Si4Ge3Sn (P3m1), Al substituting for Si (next to 4 Si), 25% Al by r2SCAN → electronic density of states near the Fermi level (within about 0.4 eV) 0.232 states/eV per atom